Simulation summary

We ran r2SCAN meta-GGA on Ir2NbGa (P4/mmm, no. 123) and found that its volume per atom is 14.8 Å3/atom.

When Fe2Pu3N6 (I4/mmm, no. 139) is calculated with r2SCAN meta-GGA, the volume per atom is 11.8 Å3/atom.

When Ca2Mn2Ge2N (C2/m, no. 12) is calculated with r2SCAN meta-GGA, the volume per atom is 17.7 Å3/atom.

We ran r2SCAN meta-GGA on Y12Pd6Bi (Im-3) and found that its volume per atom is 26.5 Å3/atom.

We ran r2SCAN+rVV10 on Rb2CaCeSe4 (P2/m) and found that its volume per atom is 31.3 Å3/atom.

When LaNiAg2 (Cmcm, no. 63) is calculated with r2SCAN meta-GGA, the volume per atom is 20.0 Å3/atom.

When KLa5Te8 (I-4) is calculated with r2SCAN+rVV10, the volume per atom is 32.9 Å3/atom.

We ran r2SCAN meta-GGA on Pa7Te (Fm-3m) and found that its volume per atom is 24.4 Å3/atom.